AgBi5Ta4O18 (Cm) by HSE06 hybrid DFT -> calculated E_g^dir 4.14 eV, calculated band gap with SOC 3.55 eV, density 9.32 g/cc, decomposition energy (negative if stable) 20 meV atom⁻¹
CaGa2Te4 (R-3m) by HSE06+D3 -> calculated E_g^dir 0.27 eV, calculated band gap with SOC 0.00 eV, density 5.28 g/cc, decomposition energy (negative if stable) 103 meV atom⁻¹
CaMg3O4 (Cmmm) by HSE06 hybrid DFT -> calculated E_g^dir 5.81 eV
AgInTe4Zn2 (I-42m) by HSE06+D3 -> calculated E_g^dir 1.66 eV, calculated band gap with SOC 1.38 eV, density 6.01 g/cc, decomposition energy (negative if stable) 8 meV atom⁻¹